Computed values

r2SCAN predicts that Sc$_{2}$Pd$_{2}$Bi (P4/mbm, no. 127) has a N(E$_{F}$) of 0.56 per eV per atom.
r2SCAN gives AgFeS2 (I-42d) a hole effective mass m$_{h}$* in the (001) plane of 0.96 m_0 and a c-axis hole mass m$_{h}$,c of 1.5 m_0.
r2SCAN predicts that Sc2Zn16Ge (R3m) has a lightness (L*) of 82, an a* value of 2, a b* value of -5 and a CIELAB chroma of 5.
r2SCAN predicts that In$_{2}$GaSn$_{3}$ (Cmmm, no. 65) has a cell volume per atom of 25.6 A^3/atom.
r2SCAN predicts that La3Ru2Ga4 (C2/m) has an elastic tensor component C$_{11}$ of 105 GPa, an elastic tensor component C$_{12}$ of 61.5 GPa, an elastic tensor component C$_{13}$ of 58.2 GPa, an elastic tensor component C$_{22}$ of 132 GPa, an elastic tensor component C$_{23}$ of 60.8 GPa and an elastic tensor component C$_{33}$ of 116 GPa.
r2SCAN predicts that Sc$_{3}$IrAl$_{3}$Ge$_{2}$ (P$\bar{6}$2m, no. 189) has an elastic tensor component C$_{11}$ of 207 GPa, an elastic tensor component C$_{12}$ of 56.5 GPa, an elastic tensor component C$_{13}$ of 71.5 GPa, an elastic tensor component C$_{33}$ of 229 GPa and an elastic tensor component C$_{44}$ of 103 GPa.
r2SCAN gives Co$_{16}$Ni$_{13}$ (I$\bar{4}$3m, no. 217) a Fermi-level DOS projected onto Co 3d orbitals (per eV per Co atom) of 0.63 and a Fermi-level DOS projected onto Ni 3d orbitals (per eV per Ni atom) of 0.79.
r2SCAN gives Ga₂ZnMo (I4/mmm) a Ga 4p orbital occupancy per atom of 2.4 and an occupied Ga 4p band center relative to the Fermi level of -4.25 eV.
r2SCAN predicts that Cu$_{2}$AgZn (Cmcm, no. 63) has a ΔE$_{f}$ of 0.01 eV atom⁻¹.
r2SCAN predicts that Na$_{3}$Eu$_{3}$AlP$_{4}$ (P6$_{3}$mc, no. 186) has a N(E$_{F}$) of 0.099 per eV per atom.
r2SCAN predicts that Sc4Hf3NbN8 (R-3m) has a maximum ρλ over the transport axes of 14.7 ×10⁻¹⁶ Ω m².
r2SCAN predicts that Rh$_{5}$Ge$_{2}$As (Pbam, no. 55) has a Rh 4d orbital occupancy per atom of 8.4, an occupied Rh 4d band center relative to the Fermi level of -2.83 eV, a Ge 4s orbital occupancy per atom of 1.4, an occupied Ge 4s band center relative to the Fermi level of -9.91 eV, a Ge 4p orbital occupancy per atom of 2.6 and an occupied Ge 4p band center relative to the Fermi level of -4.60 eV.
r2SCAN predicts that CaMgAg$_{4}$Al$_{2}$ (R$\bar{3}$m, no. 166) has an interband ε$_{2}$ at 3 eV of 10 and an interband ε$_{2}$ at 5 eV of 3.5.
r2SCAN shifted to the HSE06 gap gives K$_{2}$Ni$_{2}$NpS$_{4}$ (C2/m, no. 12) a long-wavelength limit of the optical refractive index n$_{∞}$ of 2.67, an ε$_{∞}$ of 7.12, a n(589 nm) of 3.84, an optical birefringence (λ → ∞) of 0.810, a birefringence Δn at 589 nm of 2.653 and a direct absorption onset at α = 1 μm⁻¹ of 1.89 eV.
r2SCAN gives Ca$_{8}$Pd$_{2}$Ga (Cm, no. 8) a N(E$_{F}$) of 0.58 per eV per atom.
r2SCAN gives Sc$_{3}$CuAg$_{2}$ (P4/mmm, no. 123) a nearest-neighbour bond length d(Sc–Cu) of 2.83 Å and a nearest-neighbour bond length d(Sc–Ag) of 2.95 Å.
HSE06 predicts that CsCeSn$_{2}$Cl$_{8}$ (P$\bar{1}$, no. 2) has a calculated electronic band gap of 4.22 eV.
r2SCAN+rVV10 predicts that NbVS$_{5}$ (P2$_{1}$/m, no. 11) has a plasma frequency of 1.91 eV, a √⟨v_F²⟩ of 3.13 ×10⁵ m/s, a λ × ρ$_{0}$ of 48.5 ×10⁻¹⁶ Ω m², a smallest principal plasma frequency of 0.28 eV, a largest principal plasma frequency of 3.22 eV and a figure of merit ρλ along the optimal transport axis of 17.3 ×10⁻¹⁶ Ω m².
r2SCAN gives Cu2Au4Zn (I4/mmm) a nearest-neighbour bond length d(Au–Zn) of 2.66 Å and a nearest-neighbour bond length d(Cu–Au) of 2.66 Å.
r2SCAN+rVV10 gives TaNb2Se4S2 (Cm) a magnetization M of 0.00 μB/atom.
r2SCAN + SOC predicts that C11H13ON4Cl (P1) has a spin-splitting energy ΔE (VB) of 0.00 meV and an energy separation of the spin-split conduction bands of 0.00 meV.
r2SCAN + SOC predicts that MgFePdPt (F$\bar{4}$3m, no. 216) has a spin magnetization of 0.74 T.
r2SCAN predicts that Ba$_{2}$Au$_{4}$ZnIn$_{3}$ (P$\bar{4}$m2, no. 115) has a N(E$_{F}$) of 0.62 per eV per atom.
r2SCAN predicts that Al(SeO$_{4}$)F (C2/c, no. 15) has a ratio of bulk to shear moduli (K/G) of 1.70, a compressional wave velocity of 6.17 km/s, a transverse wave speed c$_{T}$ of 3.54 km/s, a mean acoustic wave velocity of 3.94 km/s, a Debye characteristic temperature of 512 K and a minimum lattice thermal conductivity κ$_{min}$ of 1.4 W m⁻¹ K⁻¹.